First-principles data

Q: What does r2SCAN+U give for Sn3MoF9 (tin molybdenum fluoride) (space group Cc)?
A: The bulk modulus is 14 GPa.